At the HSE06@PBE level, a (101)-oriented slab of Ga2ZnS4 (about 9 Å thick (on the ordered crystal's own axes), with Te for the outermost S) shows a CBM depth below vacuum of 3.57 eV.
According to WC, a (11-20) slab of ZnGePAs [R3m, rhombohedral] (8.0 Å film) has a CBM depth below vacuum of 4.61 eV.
According to DFT-LDA, a 2D slab of Ge2Bi3SbTe8 [Pm, monoclinic] (2 layers) has a CBM depth below vacuum of 4.53 eV.
At the revPBE+D3(BJ) level, a 2D slab of CdI2-type H2ZnO2 (1 layer) shows a CBM depth below vacuum of 1.07 eV.
According to rev-vdW-DF2, a 2D slab of ordered SnS1.5Se0.5 [C2/m, monoclinic] (1 layer) has a CBM depth below vacuum of 5.51 eV.
According to DFT-LDA, the (11-20) surface of Ga3Al2Sb5 [R3m] (4.4 Å film) has a CBM depth below vacuum of 4.03 eV.
At the vdW-DF2 level, a (11-20) slab of gray As (5.7 Å film) (remark: doubtful: the k-points may have missed a band edge, or a crossing of bands) shows a CBM depth below vacuum of 4.79 eV.
According to DFT (PBEsol), a (11-20) slab of akimotoite (MgSiO3) [R-3, rhombohedral] (7.1 Å film) has a CBM depth below vacuum of 3.03 eV.
According to DFT (r2SCAN), a (100) slab of Ga3AsSb2 [Imm2, orthorhombic] (8.6 Å film) has a CBM depth below vacuum of 3.97 eV.
According to DFT (PBE), a (11-20) slab of SrGeTeS6 [P312, trigonal] (12.7 Å film) (remark: doubtful: the cells may differ in a second way, such as a distortion that only some of them made, so their differences needn't come from the stated change) has a CBM depth below vacuum of 4.64 eV.
According to optB86b-vdW, a 2D slab of α-SnO (3 layers) has a CBM depth below vacuum of 3.94 eV. In experiments on SnO (P4/nmm), the electron affinity is 3.8 eV (printed film about 4 nm thick, UPS).
At the PBE+D3(BJ) level, a (11-20) slab of InAlSbBi [R3m, rhombohedral] (9.2 Å film) shows a CBM depth below vacuum of 3.62 eV.
At the HSEsol level, a sheet of Hf2Pt2Se3STe4 (remark: doubtful: the cells may differ in a second way, such as a distortion that only some of them made, so their differences needn't come from the stated change) shows a CBM depth below vacuum of 4.46 eV.
According to DFT (PBEsol), the (0001) surface of corundum-type In2O3 [R-3c] (9.7 Å film) has a CBM depth below vacuum of 5.09 eV. In the lab, In2O3 (Ia-3) shows an electron affinity of 4.5 eV.
According to DFT (PBE), a (311) slab of diamond-cubic Ge [Fd-3m, cubic] (8.7 Å film, hydrogen-capped) has a CBM depth below vacuum of 3.71 eV.
According to PBE+D3(BJ), the (001) surface of alpha-cristobalite SiO2 [P41212] (10.6 Å film) has a CBM depth below vacuum of 4.29 eV. Experiment gives SiO2 (phase not stated) an electron affinity of 0.9 eV.